PBE+U predicts that Fe5SbO8 (space group C2) has an E_f of -1.68 eV per atom.
GGA-PBEsol predicts that LiMoSe2 (space group R-3m) (remark: doubtful: it relaxed to a cell whose proportions differ from the given one's by over 8%) has a volume per atom of 17.1 Å³/atom.